DFT results

## calcium hexaboride (space group Pm-3m), lattice fixed to that of YB6
GGA-PBE results
average nearest-neighbor distance: 1.843 Å
average Ca-site bond length (24 nearest neighbors): 3.013 Å

## LiAl2 (space group Fm-3m), lattice fixed to that of AuAl2
r²SCAN results
average nearest-neighbor distance: 2.600 Å
average Li-site bond length (8 nearest neighbors): 2.600 Å

## CuSbCl4 (space group P2/m), lattice fixed to that of CuSbBr4
LDA results
average nearest-neighbor distance: 2.596 Å
average Cl-site bond length (3 nearest neighbors): 2.661 Å

## FeCo9 (space group Amm2), -3% uniaxial strain along [010], other dimensions held
GGA-PBE results
average nearest-neighbor distance: 2.422 Å
shortest center-to-vertex distance in the Fe coordination polyhedron: 2.422 Å
longest Fe–X distance (X = first-shell neighbor): 2.504 Å